Calculated properties

Compound; Case; Theory; Remark; Result
Na + Sc system (two neutral atoms in free space); lowest-lying state found, central collision (b = 0), energy in the centre-of-mass frame; scalar-relativistic CCSD(T); not checked against measurements; "distance of closest approach at 1 eV 2.321 Å; distance of closest approach at 3 eV 1.870 Å; distance of closest approach at 10 eV 1.485 Å; distance of closest approach at 30 eV 1.190 Å; distance of closest approach at 100 eV 0.862 Å; distance of closest approach at 300 eV 0.609 Å"
TaN(10-11) surface reaction NHN* → N2* + H* (ε phase, N-terminated slab); -; optB88-vdW//rev-vdW-DF2; the same calculation in rev-vdW-DF2 missed its lab check; ETS − EIS, with the adsorbed reactant as initial state 1.37 eV